DFT (r2SCAN) predicts that TlBa₄InTa₂O₁₂(0001) (R3̄) has a surface energy σ of 1.28 J/m².